Simulation summary

compound	symmetry	theory	smallest first-neighbour distance of aluminum [Å]	largest Al–ligand distance in the first coordination shell [Å]
ordered CaAuGa1.5Al0.5	Cm	DFT (r2SCAN)	2.632	2.787
ordered Al0.25Ga0.75P0.5As0.5	Cm	DFT (r2SCAN)	2.389	2.453
TiNiAl6	C2	DFT (r2SCAN)	2.627	2.864
Ag2Al2S3Te	C2	hybrid DFT (HSE06)	2.265	2.271
In2GaAlSb2As2	Cm	DFT (r2SCAN)	2.454	2.742
Al4InGaP4As2	Cm	DFT (r2SCAN)	2.343	2.475